Measurements on Mn5Al8 (R3m) find a formation enthalpy of -40.8 kcal/mol (298 K). When gamma2-Mn₅Al₈ is calculated with MS-B86bl (remark: doubtful: it includes the strain energy of another functional's geometry), the formation energy from the elements is -0.1 eV atom⁻¹.
We ran r²SCAN on the zinc indium telluride Zn₅In₂Te₈ (I4̄m2, #119) and found that its formation energy from the elements is -0.5 eV atom⁻¹.
When Mg₃V₂O₈ (magnesium orthovanadate) (R3̄m, #166) is calculated with LDA (remark: doubtful: it includes the strain energy of another functional's geometry), the formation energy from the elements is -2.9 eV atom⁻¹.
When the Sc-V-Fe compound ScVFe₂ (P4/mmm, #123) is calculated with PET-OMat-S (machine-learned potential), the formation energy from the elements is -0.2 eV atom⁻¹.
When Co4Pt5Ni4 (I4/m) is calculated with optPBE-vdW (remark: doubtful: it includes the strain energy of another functional's geometry), the formation energy from the elements is 0.0 eV atom⁻¹.
We ran r2SCAN+D4 on Cs₂Zn₂STe₂ (C2/m, #12) and found that its formation energy from the elements is -1.0 eV atom⁻¹.
We ran PBEsol on the Co-Pd-Ni compound Co₃PdNi₆ (P2₁/m, #11) and found that its formation energy from the elements is 0.0 eV atom⁻¹.
We ran MS1 on the Mg-Rh-In compound Mg₂Rh₃In (P4/mmm, #123) (remark: doubtful: it includes the strain energy of another functional's geometry) and found that its formation energy from the elements is -0.5 eV atom⁻¹.
When Mg5PdAg4 (P4/mmm) is calculated with HSE06 (remark: doubtful: it includes the strain energy of another functional's geometry), the formation energy from the elements is -0.4 eV atom⁻¹.
When ZrTiS₂Se₂ (P2/m, #10) is calculated with rev-vdW-DF2, the formation energy from the elements is -1.4 eV atom⁻¹.
When Ag₂HgSnS₂Se₂ (C2, #5) is calculated with vdW-DF3-opt2 (remark: doubtful: it includes the strain energy of another functional's geometry), the formation energy from the elements is -0.2 eV atom⁻¹.
When YAlCO (P6₃mc, #186) is calculated with PBEsol, the formation energy from the elements is -1.7 eV atom⁻¹.
We ran HSE06+D3(BJ) on SnGeSSe₃ (P3m1, #156) and found that its formation energy from the elements is -0.3 eV atom⁻¹.
When Rh5Zn (P4/mmm) is calculated with optB86b-vdW (remark: doubtful: it includes the strain energy of another functional's geometry), the formation energy from the elements is -0.1 eV atom⁻¹.
We ran PBEsol on NiPS (P21/c) and found that its formation energy from the elements is -0.5 eV atom⁻¹.
When the Sc-Ti-Cu-Al compound ScTiCu₄Al₂ (I4₁/amd, #141) is calculated with HSE06 (remark: doubtful: it includes the strain energy of another functional's geometry), the formation energy from the elements is -0.4 eV atom⁻¹.